First-principles data

## Hf6NiSb2 in P-62m, r2SCAN structure
LAK results
ρ₀λ product along a (constant mean free path approximation): 119 ×10⁻¹⁶ Ω m²
ρ₀λ product along c (constant mean free path approximation): 6.90 ×10⁻¹⁶ Ω m²
constant-mean-free-path ρλ (harmonic mean over the three principal axes): 18.5 ×10⁻¹⁶ Ω m²

## LaPdGa6 in P4/mmm, r2SCAN structure
LAK results
ρ₀λ product along a (constant mean free path approximation): 14.9 ×10⁻¹⁶ Ω m²
ρ₀λ product along c (constant mean free path approximation): 33.0 ×10⁻¹⁶ Ω m²
constant-mean-free-path ρλ (harmonic mean over the three principal axes): 18.2 ×10⁻¹⁶ Ω m²

## L12 ZrPt3, r2SCAN structure
DFT-PBEsol results
ρ₀λ figure of merit in the constant-mean-free-path approximation: 61.1 ×10⁻¹⁶ Ω m²

## gamma-TiH in P42/mmc, r2SCAN structure
DFT-PBEsol results
remark: the lattice has imaginary phonons at 295 K in one or more functionals
ρ₀λ product along a (constant mean free path approximation): 21.6 ×10⁻¹⁶ Ω m²
ρ₀λ product along c (constant mean free path approximation): 7.98 ×10⁻¹⁶ Ω m²
constant-mean-free-path ρλ (harmonic mean over the three principal axes): 13.8 ×10⁻¹⁶ Ω m²

## beta-LiPb in Pm-3m, r2SCAN structure
DFT-HSE06 results
remark: the lattice has imaginary phonons at 295 K in one or more functionals
ρ₀λ figure of merit in the constant-mean-free-path approximation: 8.39 ×10⁻¹⁶ Ω m²

## Li13Sn5 in P-3m1, r2SCAN structure
DFT-PBEsol results
ρ₀λ product along a (constant mean free path approximation): 21.1 ×10⁻¹⁶ Ω m²
ρ₀λ product along c (constant mean free path approximation): 43.7 ×10⁻¹⁶ Ω m²
constant-mean-free-path ρλ (harmonic mean over the three principal axes): 25.5 ×10⁻¹⁶ Ω m²

## YCBr in C2/m, r2SCAN structure, axes b < a < c
r²SCAN + spin-orbit coupling results
remark: without dispersion, so weakly bound layers or chains may lie too far apart
constant-mean-free-path ρλ (harmonic mean over the three principal axes): 26.9 ×10⁻¹⁶ Ω m²

## Li2La2Si3 in Cmcm, r2SCAN structure, axes a < c < b
DFT-r2SCAN results
ρ₀λ product along a (constant mean free path approximation): 68.6 ×10⁻¹⁶ Ω m²
ρ₀λ product along b (constant mean free path approximation): 160 ×10⁻¹⁶ Ω m²
ρ₀λ product along c (constant mean free path approximation): 65.5 ×10⁻¹⁶ Ω m²
constant-mean-free-path ρλ (harmonic mean over the three principal axes): 83.1 ×10⁻¹⁶ Ω m²

## Ta2N in P-3m1
DFT-PBEsol results
remark: not checked against measurements
ρ₀λ product along a (constant mean free path approximation): 11.5 ×10⁻¹⁶ Ω m²
ρ₀λ product along c (constant mean free path approximation): 8.18 ×10⁻¹⁶ Ω m²
direction-averaged ρ₀λ product (constant mean free path approximation): 10.1 ×10⁻¹⁶ Ω m²

## SrIn in Fdd2, r2SCAN structure, axes c < a < b
LAK results
remark: its Fermi surface is small, so slight doping could change this greatly
ρ₀λ product along a (constant mean free path approximation): 108 ×10⁻¹⁶ Ω m²
ρ₀λ product along b (constant mean free path approximation): 173 ×10⁻¹⁶ Ω m²
ρ₀λ product along c (constant mean free path approximation): 240 ×10⁻¹⁶ Ω m²
constant-mean-free-path ρλ (harmonic mean over the three principal axes): 156 ×10⁻¹⁶ Ω m²

## LiAg2Al in Fm-3m
DFT-r2SCAN results
remark: not checked against measurements
ρ₀λ figure of merit in the constant-mean-free-path approximation: 8.77 ×10⁻¹⁶ Ω m²

## NiSi in Pmmn, with the a axis shorter than b
RPBE results
remark: not checked against measurements
ρ₀λ product along a (constant mean free path approximation): 13.9 ×10⁻¹⁶ Ω m²
ρ₀λ product along b (constant mean free path approximation): 15.4 ×10⁻¹⁶ Ω m²
ρ₀λ product along c (constant mean free path approximation): 10.7 ×10⁻¹⁶ Ω m²
direction-averaged ρ₀λ product (constant mean free path approximation): 13.0 ×10⁻¹⁶ Ω m²

## RbHg2 in Imma, r2SCAN structure, axes a < b < c
r²SCAN + spin-orbit coupling results
ρ₀λ product along a (constant mean free path approximation): 21.9 ×10⁻¹⁶ Ω m²
ρ₀λ product along b (constant mean free path approximation): 20.3 ×10⁻¹⁶ Ω m²
ρ₀λ product along c (constant mean free path approximation): 29.9 ×10⁻¹⁶ Ω m²
constant-mean-free-path ρλ (harmonic mean over the three principal axes): 23.4 ×10⁻¹⁶ Ω m²

## LaAu in Cmcm, r2SCAN structure, axes a < c < b
DFT-PBEsol results
ρ₀λ product along a (constant mean free path approximation): 15.3 ×10⁻¹⁶ Ω m²
ρ₀λ product along b (constant mean free path approximation): 16.3 ×10⁻¹⁶ Ω m²
ρ₀λ product along c (constant mean free path approximation): 17.2 ×10⁻¹⁶ Ω m²
constant-mean-free-path ρλ (harmonic mean over the three principal axes): 16.2 ×10⁻¹⁶ Ω m²

## BaPtSb in P-6m2, r2SCAN structure
DFT-HSE06 results
remark: without dispersion, so weakly bound layers or chains may lie too far apart
ρ₀λ product along a (constant mean free path approximation): 13.6 ×10⁻¹⁶ Ω m²
ρ₀λ product along c (constant mean free path approximation): 72.1 ×10⁻¹⁶ Ω m²
constant-mean-free-path ρλ (harmonic mean over the three principal axes): 18.7 ×10⁻¹⁶ Ω m²

## Nb3Si in I-4, r2SCAN structure
r²SCAN + spin-orbit coupling results
ρ₀λ product along a (constant mean free path approximation): 30.8 ×10⁻¹⁶ Ω m²
ρ₀λ product along c (constant mean free path approximation): 45.5 ×10⁻¹⁶ Ω m²
constant-mean-free-path ρλ (harmonic mean over the three principal axes): 34.5 ×10⁻¹⁶ Ω m²